Compound  Symmetry  Theory  Remark  Enthalpy of mixing ΔH_mix from the Cm end members Zr3SSe5 and Zr3TeSe5 [meV per atom]
Zr6TeSSe10  P1, triclinic  DFT (LDA)  doubtful: it includes the strain energy of another functional's geometry  2.375